Calculations on a lead-for-aluminum substitution (next to 7 Al, 3 Ir and 1 Ti) in TiIr2Al8 intermetallic (Immm) (Pb doping level: 2.5%) with HSE06 hybrid DFT (remark: doubtful: the average over energy may be far from the value at the Fermi level itself, and can even change the other way) yield a density of states within about 0.4 eV of the Fermi level of 0.227 states/eV per atom.